DFT results

When a neutral Si vacancy (VSi) in Zn2GeSi2O8 in P-1 (26-atom simulation cell) is calculated with DFT-PBEsol (remark: doubtful: it relaxed to a cell whose proportions differ from the given one's by over 8%), the total spin magnetic moment of the cell is 3.5 Bohr magnetons and the largest on-site spin moment is 0.545 Bohr magnetons.
When P incorporated on the O sublattice (PO) (next to 3 Li and 3 Nb) in cation-ordered rock-salt lithium orthoniobate (substituted fraction x = 1/16) is calculated with DFT-PBEsol, the total spin magnetic moment of the cell is 1 Bohr magnetons and the largest on-site spin moment is 0.297 Bohr magnetons.
We ran DFT (r2SCAN) on a neutral Sn vacancy (VSn) in Sn2HfGeO8 in Cmmm (24-atom simulation cell) (remark: doubtful) and found that its total spin magnetic moment of the cell is 4 Bohr magnetons.
We ran DFT-PBEsol on a neutral N interstitial in In3Ga2N5 in R3m (30-atom cell) (remark: doubtful: the moment doesn't fit the electron count, so bands are partly filled on this k-mesh) and found that its total spin magnetic moment of the cell is 1.125 Bohr magnetons and its largest on-site spin moment is 0.265 Bohr magnetons.
We ran PBEsol+U on Sb substituting for P (site 2 of 2) in Cu3P2O8 in R3 (1 in 4) (remark: not the ground state) and found that its total spin magnetic moment of the cell is 6.001 Bohr magnetons and its largest on-site spin moment is 0.747 Bohr magnetons.
When vanadium incorporated on the S sublattice in MgBaS2O8 in R-3 (x_V = 16.7%) is calculated with DFT (r2SCAN), the total spin magnetic moment of the cell is 1 Bohr magnetons and the largest on-site spin moment is 0.678 Bohr magnetons.
We ran DFT-PBEsol on Ge incorporated on the B sublattice (GeB) in Ca3BSbO3 in P63/mmc (substituted fraction x = 1/6) and found that its total spin magnetic moment of the cell is 1 Bohr magnetons and its largest on-site spin moment is 0.097 Bohr magnetons.
We ran N12 on Cd incorporated on the Al sublattice (CdAl) (4-fold site) in dicalcium aluminate in Ima2 (substituted fraction x = 1/8) (remark: doubtful: the moment doesn't fit the electron count, so bands are partly filled on this k-mesh) and found that its total spin magnetic moment of the cell is 0.778 Bohr magnetons and its largest on-site spin moment is 0.127 Bohr magnetons.
When a neutral Cu interstitial defect (Cu_i) in Mo2BaF8 in Immm (33-atom simulation cell) is calculated with DFT-PBEsol (remark: not the ground state), the total spin magnetic moment of the cell is 19 Bohr magnetons and the largest on-site spin moment is 2.162 Bohr magnetons.
We ran DFT (r2SCAN) on a neutral O vacancy (VO) in double perovskite ReZnBa2O6 (40-atom simulation cell) and found that its total spin magnetic moment of the cell is 6 Bohr magnetons.
When a neutral vanadium vacancy (Vac_V) in VAg2KO4 in I-42m (32-atom simulation cell) is calculated with OFR2 (remark: doubtful: the moment doesn't fit the electron count, so bands are partly filled on this k-mesh), the total spin magnetic moment of the cell is 3.314 Bohr magnetons and the largest on-site spin moment is 0.530 Bohr magnetons.
When a neutral H vacancy (VH) (6-fold site) in CdCs3H5 in I4/mcm (36-atom simulation cell) is calculated with DFT-PBEsol, the total spin magnetic moment of the cell is 1 Bohr magnetons and the largest on-site spin moment is 0.025 Bohr magnetons.
We ran DFT-PBEsol on Cl incorporated on the O sublattice (ClO) in cubic antiperovskite Ca3GeO (substituted fraction x = 1/8) (remark: doubtful) and found that its total spin magnetic moment of the cell is 0.117 Bohr magnetons and its largest on-site spin moment is 0.002 Bohr magnetons.
We ran hybrid DFT (HSE06) on Cr substituting for Mo in Nb2MoSi2 in P4/mbm (1 in 6) (remark: doubtful) and found that its total spin magnetic moment of the cell is 2.258 Bohr magnetons.
When Ba incorporated on the Rb sublattice (BaRb) in TlRbS in R3m (substituted fraction x = 1/12) is calculated with WC, the total spin magnetic moment of the cell is 1 Bohr magnetons and the largest on-site spin moment is 0.214 Bohr magnetons.
When Bi incorporated on the Se sublattice (BiSe) (site 2 of 2) in Zn2Cd2SSe3 in Amm2 (substituted fraction x = 1/12) is calculated with DFT (LDA) (remark: doubtful: the moment doesn't fit the electron count, so bands are partly filled on this k-mesh), the total spin magnetic moment of the cell is 0.740 Bohr magnetons and the largest on-site spin moment is 0.368 Bohr magnetons.
When Ag substituting for Zr in ZrSiO4 in I41/amd (1 in 6) is calculated with DFT-PBEsol (remark: doubtful: the moment doesn't fit the electron count, so bands are partly filled on this k-mesh), the total spin magnetic moment of the cell is 1.125 Bohr magnetons and the largest on-site spin moment is 0.151 Bohr magnetons.
When Sn substituting for Al in Co2FeAl in Fm-3m (1 in 8) is calculated with DFT-PBEsol, the total spin magnetic moment of the cell is 40.43 Bohr magnetons and the largest on-site spin moment is 2.781 Bohr magnetons.
We ran vdW-DF-cx on P substituting for Se (site 2 of 2) in Sn4PtS8Se2 in Cm (1 in 4) and found that its total spin magnetic moment of the cell is 0.998 Bohr magnetons and its largest on-site spin moment is 0.218 Bohr magnetons.
When Mo incorporated on the Re sublattice (MoRe) (7-fold site) in rhenium triiodide in P21/m (substituted fraction x = 1/6) is calculated with rVV10, the total spin magnetic moment of the cell is 0.999 Bohr magnetons and the largest on-site spin moment is 0.274 Bohr magnetons.
We ran r2SCAN+rVV10 on Cd incorporated on the Si sublattice (CdSi) in ringwoodite (magnesium orthosilicate) (x_Cd = 12.5%) and found that its total spin magnetic moment of the cell is 2 Bohr magnetons and its largest on-site spin moment is 0.292 Bohr magnetons.
When P incorporated on the S sublattice (PS) (next to 4 Cd) in ZnHg2Cd3S6 in P3m1 (substituted fraction x = 1/18) is calculated with DFT-PBEsol (remark: doubtful), the total spin magnetic moment of the cell is 0.325 Bohr magnetons and the largest on-site spin moment is 0.076 Bohr magnetons.
We ran hybrid DFT (HSE06) on Al substituting for Hg in Rb2K2HgP2 in R-3m (1 in 4) (remark: doubtful) and found that its total spin magnetic moment of the cell is 1 Bohr magnetons.
When Bi incorporated on the S sublattice (BiS) (next to 4 Cd) in HgCd5S6 in P2 (substituted fraction x = 1/12) is calculated with DFT (r2SCAN) (remark: doubtful), the total spin magnetic moment of the cell is 0.333 Bohr magnetons and the largest on-site spin moment is 0.108 Bohr magnetons.
We ran DFT (r2SCAN) on a neutral N vacancy (site 7 of 7) in Ga4Al4N7P in Cm (32-atom cell) and found that its total spin magnetic moment of the cell is 1 Bohr magnetons and its largest on-site spin moment is 0.068 Bohr magnetons.
When W incorporated on the Cd sublattice (WCd) in SnCdCu2Te4 in I-42m (substituted fraction x = 1/4) is calculated with DFT (LDA) (remark: doubtful), the total spin magnetic moment of the cell is 0.199 Bohr magnetons and the largest on-site spin moment is 0.098 Bohr magnetons.
We ran DFT-PBEsol on Sc incorporated on the Ag sublattice (ScAg) in silver tetracyanoborate in P-43m (substituted fraction x = 1/4) and found that its total spin magnetic moment of the cell is 2 Bohr magnetons and its largest on-site spin moment is 0.519 Bohr magnetons.
We ran r2SCAN+D3(BJ)-ATM on Mo incorporated on the Bi sublattice (MoBi) (6-fold site) in triclinic bismuth niobate (substituted fraction x = 1/4) and found that its total spin magnetic moment of the cell is 3 Bohr magnetons and its largest on-site spin moment is 1.859 Bohr magnetons.
We ran rVV10 on Ni incorporated on the Hg sublattice (NiHg) in hexagonal mercuric oxide (substituted fraction x = 1/12) and found that its total spin magnetic moment of the cell is 2 Bohr magnetons and its largest on-site spin moment is 1.453 Bohr magnetons.
We ran DFT-PBEsol on Mg incorporated on the Al sublattice (MgAl) (site 1 of 3) in Al7NAs6 in R3 (substituted fraction x = 1/21) (remark: doubtful) and found that its total spin magnetic moment of the cell is 0.000 Bohr magnetons and its largest on-site spin moment is 0.000 Bohr magnetons.
We ran DFT (r2SCAN) on Sb incorporated on the Te sublattice (SbTe) (site 4 of 6) in HgCd5Mg2Te8 in Cm (x_Sb = 6.25%) (remark: doubtful: the moment doesn't fit the electron count, so bands are partly filled on this k-mesh) and found that its total spin magnetic moment of the cell is 0.778 Bohr magnetons and its largest on-site spin moment is 0.198 Bohr magnetons.
When a neutral Ni vacancy (VNi) in NiPd2 in I4/mmm (27-atom simulation cell) is calculated with DFT-PBEsol (remark: doubtful), the total spin magnetic moment of the cell is 11.19 Bohr magnetons.